Calculated properties

formula & space group & method & remark & volume [Å³/atom] \\
\hline
Rh$_{6}$MnCr$_{5}$ & Cmmm, orthorhombic & SevenNet-l3i5 (machine-learned potential) & not the ground state & 13.3 \\